Computed values

We ran r2SCAN with HSE06 band edges on gold replacing magnesium (AuMg) in MgAl$_2$O$_4$ spinel (Fd-3m) (remark: this method missed its lab check on levels) and found that its zero-phonon line (ZPL) for electron capture at q = 0 is 3.73 eV, its relaxation energy for electron capture in charge state 0 is 1.00 eV, its average phonon energy ⟨ħω⟩ for electron trapping at a defect of charge 0 is 82 meV, its classical ΔE$_b$ for nonradiative electron capture at charge 0 is 1.85 eV and its luminescence band width at 300 K for capture of an electron by the defect with charge 0 is 0.71 eV.

We ran r2SCAN with HSE06 band edges on Cr on Y's site in rhombohedral YOF (R-3m) (remark: this method missed its lab check on levels) and found that its zero-phonon line (ZPL) for electron capture at q = +1 is 3.55 eV, its relaxation energy for electron capture in charge state +1 is 1.72 eV, its average phonon energy ⟨ħω⟩ for electron trapping at a defect of charge +1 is 72 meV, its HR factor S, lower limit (e⁻ capture, charge state +1) is 24.1, its classical ΔE$_b$ for nonradiative electron capture at charge +1 is 0.48 eV and its luminescence band width at 300 K for capture of an electron by the defect with charge +1 is 0.88 eV.